Computed values

[r2SCAN+rVV10] surface-hydroxylated (0001) α-Al₂O₃ (areal density of bridging OH = 15.3 nm⁻²), C atom (in a molecule with no bond to the surface; bonded to H, 2 C and Ru; one of 5 alike) of intact adsorbed (2,4-dimethylpentadienyl)(ethylcyclopentadienyl)ruthenium, areal coverage of 0.73 per square nanometer: bond length C-H = 1.08 Å, bond length C-C = 1.43 Å, bond length C-Ru = 2.19 Å, height above the adsorbate-free surface's top heavy atom = 4.5 Å
[r2SCAN+rVV10] Si(100)-2×1 surface saturated with H–Si–Si–NH₂ dimers, all oriented the same way within a row, C atom (in C2H4; bonded to 2 H and C, and to Si of the surface; one of 2 alike) of reacted C2H4 (inserted into a surface Si-Si bond), areal coverage of 0.85 per square nanometer (remark: other products may be lower): bond length C-H = 1.10 Å, bond length C-C = 1.53 Å, bond length C-Si (to the surface) = 1.90 Å, height above the adsorbate-free surface's top heavy atom = -0.1 Å
[r2SCAN+rVV10] bare W(110), C atom (bonded to H, 2 C and Ru, and to W of the surface; one of 2 alike) of intact adsorbed RuCp2, coverage 0.88 per nm² (remark: partly dissociated, with a bond stretched by over 18%): bond length C-H = 1.09 Å, shortest bond length C-C = 1.52 Å, longest bond length C-C = 1.57 Å, bond length C-Ru = 2.25 Å, bond length C-W (to the surface) = 2.36 Å, height above the adsorbate-free surface's top heavy atom = 2.3 Å
[r2SCAN+rVV10] α-cristobalite SiO2(101) with 2.4 OSiMe3 and 2.4 OH per nm², C atom (in a molecule with no bond to the surface; bonded to 3 H and C) of intact adsorbed Si(nPr)(OMe)3, coverage 0.61 per nm² (remark: one of several forms of this termination): bond length C-H = 1.09 Å, bond length C-C = 1.52 Å, height above the adsorbate-free surface's top heavy atom = 2.8 Å